Computed values

Task: estimate the transition-state theory on HSE06-D3(BJ)//r²SCAN+rVV10 result for the reaction [C7H5O2]* + HfCl4 → Cl* + [C7H5O2]HfCl3 at a full inhibitor layer of benzoic acid (bound by PhCOOH + NH2* → C7H5O2* + NH3; 4.3 per nm²) on amorphous Si₃N₄ with 4.3×10¹⁴ cm⁻² NH₂ and 4.3×10¹⁴ cm⁻² NH (at a gas pressure of 10 Pa, in a 1.16 nm² simulation cell) (remark: not checked against measurements; a higher saddle may lie on the way; its edge-sharing tetrahedra may be unusually reactive; one patch of a glass that a learned potential made; the slab has a lower form; with estimated vibrations).
Answer: Arrhenius activation energy of the reaction from the adsorbed state at 250 °C 2.69 eV, base-10 logarithm of the unimolecular rate constant from the adsorbed state in s⁻¹ at 250 °C -15.1, log10 k_r (reverse reaction, k_r in s⁻¹) at 250 °C -3.3 and decadic logarithm of the reaction probability per incident molecule at 250 °C -27.8

Task: estimate the transition-state theory on r²SCAN+rVV10 result for the reaction O-H* + SiMe2Cl2 → O-SiMe2Cl* + HCl (SiMe2Cl2 = dichlorodimethylsilane) on a-Al₂O₃ with an OH site density of 7.2 sites/nm² (at a gas pressure of 10 Pa, in a 1.11 nm² simulation cell) (remark: this method missed its lab check on sticking probabilities; one patch of a glass that a learned potential made; the slab has a lower form).
Answer: Arrhenius activation energy of the reaction from the adsorbed state at 250 °C 0.02 eV, log10 of the frequency factor for reaction of the adsorbed molecule in s⁻¹ at 250 °C 13.0, base-10 logarithm of the unimolecular rate constant from the adsorbed state in s⁻¹ at 250 °C 12.8 and decadic logarithm of the reaction probability per incident molecule at 250 °C 0.0

Task: estimate the transition-state theory on rev-vdW-DF2//r²SCAN+rVV10 result for the reaction O-H* + Ta(NtBu)(NMe2)3 → O-Ta(NtBu)(NMe2)2* + HNMe2 (Ta(NtBu)(NMe2)3 = (tert-butylimido)tris(dimethylamido)tantalum) at a full inhibitor layer of (dimethylamino)trimethylsilane (bound by SiMe3(NMe2) + H* → SiC3H9* + C2H7N; 0.7 per nm²) on SiOCH model surface of methylated a-SiO₂ (2.8 Si-CH₃/nm², 1.4 OH/nm²) (at a gas pressure of 10 Pa, in a 1.45 nm² simulation cell) (remark: not checked against measurements; one patch of a glass that a learned potential made; the slab may have a lower form; with estimated vibrations).
Answer: Arrhenius activation energy of the reaction from the adsorbed state at 250 °C 0.58 eV, base-10 logarithm of the unimolecular rate constant from the adsorbed state in s⁻¹ at 250 °C 7.0, log10 k_r (reverse reaction, k_r in s⁻¹) at 250 °C 6.3 and decadic logarithm of the reaction probability per incident molecule at 250 °C -5.6

Q: What does transition-state theory on rev-vdW-DF2//r²SCAN+rVV10 give for the reaction Hf(NMe2)4 → C8H23HfN4* + H* (by C-H scission; Hf(NMe2)4 = tetrakis(dimethylamido)hafnium) at a full inhibitor layer of hexanethiol (bound by HexSH → C6H13S* + ½ H2; 6.1 per nm²), less one molecule per cell, on clean W(110) (at a gas pressure of 10 Pa, in a 1.48 nm² simulation cell) (remark: not checked against measurements; from a constrained structure, not a true saddle; the inhibitors move aside, over an unknown barrier; the reference layer relaxed to a lower form; with estimated vibrations)?
A: The Arrhenius activation energy of the reaction from the adsorbed state at 250 °C is 6.10 eV, the base-10 logarithm of the unimolecular rate constant from the adsorbed state in s⁻¹ at 250 °C is -50.2 and the decadic logarithm of the reaction probability per incident molecule at 250 °C is -63.9.